compound  symmetry  case  lab value  theory  remark  result
trigonal PbCaSeO₆  P312, No. 149  -  -  SOGGA11  doubtful: it includes the strain energy of another functional's geometry  E_form -1.00 eV/atom
monoclinic AlGa₃AsSb₂P  Pm, No. 6  -  -  PET-OMAD-S (machine-learned potential)  -  E_form -0.24 eV/atom
monoclinic AuKRbAs  P2₁/m, No. 11  -  -  rev-vdW-DF2  -  E_form -0.50 eV/atom
BaPtZn  P-6m2  -  -  rSCAN  doubtful: it includes the strain energy of another functional's geometry  E_form -0.69 eV/atom
tetragonal GeSi₅  I-4m2, No. 119  -2.4% uniaxial strain along [001]  -  B1WC  -  calculated minimum vertical band gap 0.941 eV
hexagonal NbZrSiC  P-6m2, No. 187  -  -  DFT (PBEsol)  -  elastic constant C33 294.0 GPa; elastic constant C44 157.7 GPa; Poisson's ratio (Hill) 0.323; longitudinal wave velocity of the polycrystalline aggregate 6.762 km/s; v_t (polycrystal) 3.455 km/s; θ_D from elastic constants 471.4 K
tetragonal GaNaSi  P4/nmm, No. 129  -  -  WC  -  atomic volume 20.9 Å^3/atom
Ta2W3Ru4  P-3m1  -  -  hybrid DFT (HSE06)  -  calculated E_gap 0.00 eV
tetragonal RhSrGe₃  I4mm, No. 107  -  -  SevenNet-0 (machine-learned potential)  -  atomic volume 20.8 Å^3/atom
triclinic InTlCa₂Br₅Cl  P1, No. 1  -  -  MACE-MPA-0 (machine-learned potential)  -  lowest optical-branch frequency at the BZ center (negative for an imaginary mode) 31.13 1/cm
monoclinic Y₄GeO₈  C2/m, No. 12  -  -  DFT-LDA  doubtful  hole effective mass m_h* harmonically averaged over directions 8.961 mₑ
HfPtCuZn  F-43m  -  -  DFT-LDA  -  electronic density of states near the Fermi level (within about 0.2 eV) 0.565 states/eV per atom; average Fermi velocity 4.860 10⁵ m/s
trigonal Sn₆STe₅  P-3m1, No. 164  -4.5% biaxial strain in the (10-10) plane  -  DFT-LDA  doubtful  energy relative to the unstrained structure 27.82 meV/atom
triclinic Ge₄TeSeS₄  P1, No. 1  -  -  DFT (PBEsol)  -  D_calc 3.228 g cm⁻³; mean nearest-neighbour distance 2.310 angstrom; a 6.427 angstrom; cell parameter along the b axis 6.943 angstrom; lattice parameter c 8.406 angstrom; avg. distance from Te to its 2 NNs 2.599 angstrom
monoclinic SnZrMg₄O₈  P2/m, No. 10  -  -  SOGGA  -  v_t (polycrystal) 4.215 km/s; θ_D from elastic constants 622.8 K
tetragonal ZnRuZr₂  P4/mmm, No. 123  -  -  DFT (PBEsol)  -  E_form -0.44 eV/atom
monoclinic Mo₃S₅Te  Cm, No. 8  -  -  r2SCAN+D3(BJ)  -  atomic volume 19.2 Å^3/atom
Hf2Ti2C  P-3m1  on the lattice of Hf2Ti2O  -  MACE-MPA-0 (machine-learned potential)  without LO-TO splitting  ω_max(Γ) 486 1/cm
cubic AlZnMgSr  F-43m, No. 216  at 1.5 GPa  -  MACE-MPA-0 (machine-learned potential)  without LO-TO splitting  ω_max(Γ) 221 1/cm
CdI2-type SiS₂  -  +0.5% uniaxial strain along [11-20]  -  optB88-vdW  -  lowest optical-branch frequency at the BZ center (negative for an imaginary mode) 224.4 1/cm
hexagonal ScTe  P-6m2, No. 187  -  ScTe (hexagonal, P63/mmc): density = 5.65 g/cm³ (298 K)  DFT (r2SCAN)  -  D_calc 5.600 g cm⁻³; mean nearest-neighbour distance 2.968 angstrom; a 3.930 angstrom; lattice parameter c 3.825 angstrom; Te-site bond length averaged over the 6 nearest neighbours 2.968 angstrom
wurtzite BP  P63mc  -3.6% uniaxial strain along [0001], other dimensions held  unstrained BP (adamantine, F-43m): band gap = 2.0 eV (300 K)  hybrid DFT (HSE06)  -  calculated E_gap 1.76 eV
rhombohedral ZnNi₃CuHf  R3m, No. 160  -  -  DFT (r2SCAN)  -  lowest optical-branch frequency at the BZ center (negative for an imaginary mode) 81.45 1/cm
rhombohedral Ga₂NP  R3m, No. 160  +1.5% biaxial strain in the (0001) plane  -  DFT (r2SCAN)  -  energy relative to the unstrained structure 5.191 meV/atom; mean in-plane normal stress in the tension-positive convention 3.472 GPa